We ran PBEsol on Sc2S3 (R-3) (at 2 GPa) (remark: without LO-TO splitting) and found that its top optical phonon is 362 cm-1.
When MgNiP (P-6m2) is calculated with SevenNet-l3i5 (machine-learned potential) (remark: without LO-TO splitting), the top optical phonon is 375 cm-1.